Computed values

revPBE gives LiPdAl2 (Fm-3m) a DOS near E$_F$ (about ±0.2 eV) of 0.226 states/eV per atom and an average electron speed at the Fermi level of 10.83 10⁵ m/s.

DFT (LDA) gives Fe1 O2 Zn1 (P-6m2) (on the lattice of MnZnO2) a DOS near E$_F$ (about ±0.2 eV) of 0.666 states/eV per atom, an average electron speed at the Fermi level of 1.951 10⁵ m/s, a spin polarization ratio near the Fermi energy of -93.02 % and a largest local spin magnetic moment μ$_{spin}$ of 3.469 μ_B.

optB88-vdW predicts that Nb1 S4 W1 (P-6m2) has a DOS near E$_F$ (about ±0.2 eV) of 0.454 states/eV per atom.

DFT-PBEsol predicts that Ag1 B2 Co1 Er1 (I-4m2) has a DOS near E$_F$ (about ±0.2 eV) of 2.202 states/eV per atom, a spin polarization ratio near the Fermi energy of -65.16 % and a largest local spin magnetic moment μ$_{spin}$ of 2.605 μ_B.